DFT results

Ca1 P1 Zn1 (space group C2/m, #12) / SCAN / volume: 20.9 Å³ per atom
Pd1 Pt1 Zr6 (space group Pm-3, #200) / PET-OMat-S (machine-learned potential) / shear modulus (Hill average): 24.29 GPa / Young's modulus (Hill average): 68.11 GPa / elastic constant C11: 204.0 GPa / elastic constant C12: 72.08 GPa / elastic constant C44: 10.53 GPa / Poisson's ratio (Hill average): 0.402